First-principles data

Calculations on a Si dangling bond back-bonded to three C atoms near the interface of SiO2 on the polar faces of 4H-SiC (model 3) (0.6 Å into the 4H-SiC from interface 1, the Si face, (0001), of 4H-SiC against SiO2, total charge 0, reaction: Si-H → bare Si + H on a nearby anion) with HSE06 hybrid DFT (remark: one path at one site in one model; this method missed its lab check) yield a forward barrier of 3.27 eV, a reverse barrier of 0.08 eV and a reaction energy (final less initial state) of 3.19 eV.